{"formula": "Ru3Rh", "sg": "Pmmn", "xc": "PBE", "E_form [eV per atom]": 0.01}
{"formula": "RuP", "sg": "Pnma", "xc": "PBE", "remark": "doubtful: it includes the strain energy of another functional's geometry", "E_form [eV per atom]": -0.53}
{"formula": "Zr2HfN3", "sg": "C2/m", "xc": "rev-vdW-DF2", "remark": "doubtful: it includes the strain energy of another functional's geometry", "E_form [eV per atom]": -1.97}
{"formula": "ordered Zn0.5Cd0.5S0.5Se0.5", "sg": "I2_12_12_1", "xc": "PBE", "E_form [eV per atom]": -0.68}
{"formula": "ordered In0.75Ga0.25Se0.375S0.625", "case": "nanosheet", "xc": "LDA", "remark": "doubtful: it includes the strain energy of another functional's geometry", "E_form [eV per atom]": -0.53}
{"formula": "rhombohedral Sn2K2O3", "xc": "PBE+D3(BJ)", "E_form [eV per atom]": -1.52}
{"formula": "KNaPd4O6", "sg": "R3m", "xc": "PBEsol", "remark": "doubtful: it includes the strain energy of another functional's geometry", "E_form [eV per atom]": -0.79}
{"formula": "stishovite (SiO2)", "sg": "P42/mnm", "xc": "PBE", "remark": "doubtful: it includes the strain energy of another functional's geometry", "E_form [eV per atom]": -2.57, "expt.": "formation enthalpy -874.4 kJ/mol (stishovite, 298 K)"}